Simulation summary

* first transition state in the aqueous cleavage of the Si-Si bond of Si(SiH3)F2-SiH3 (a cluster model of silicon) by water (helped by F⁻), 3 further explicit waters, etchant at 1 mol/L, associative path; at this point: Si-O forms and 2 H transfers: ωB97M-V/SMD//B3LYP-D4 Si-Si Wiberg bond order (bond to the leaving group) 0.92, IAO charge on the central Si atom 1.16 e, IAO charge on the leaving Si 0.32 e, Wiberg bond index of the forming Si–O bond 0.41
* otherwise H-saturated Ge(001)(2×1), reaction H2Se(g) → SeH* + H* (dissociative adsorption) at the two atoms of one dimer (bare Ge and bare Ge), surface cell area 2.56 nm²: RPBE//r2SCAN+rVV10 (remark: r2SCAN+rVV10 missed its lab check on barriers) activation barrier from the adsorbed state 0.15 eV, TS energy vs. separated reactants -0.12 eV, activation energy for the back reaction 1.23 eV
* W at the coincidence interface of Ru(0001) with N-terminated WC-type TaN(0001), substituting on the most compressed Ru site, one solute atom per 1.01 nm², matched at 16:13 surface cells, rotated by 13.9°, TaN strained by 2.2% and 2.2%: r2SCAN (remark: not checked against measurements; an idealized interface, with no sites tried inside the TaN) segregation energy relative to a substitutional site in bulk Ru (negative = favorable segregation) -0.60 eV
* HfO2 (space group Pca21), Lu on Hf's site, net spin 1 μB at charge 0 and 0 μB at charge -1: HSE06 (remark: the same atoms are lower as another defect; from an extrapolated curve; such values missed their lab check) Franck–Condon shift dFC in charge state 0, from the geometry of charge state -1 0.95 eV, mean number of phonons emitted (Huang–Rhys factor) on relaxing in charge state 0 from the charge -1 geometry 30